Simulation summary

Formula; Space group; Theory; Result
Y2AgGa; P4/mmm; AM05; "density of electronic states g(E) within roughly 0.2 eV on either side of the Fermi level 0.711 states/eV per atom; mean Fermi velocity ⟨vF⟩ 3.469 10⁵ m/s"
Rb3AgI2; Immm; HLE17; calculated energy gap 2.59 eV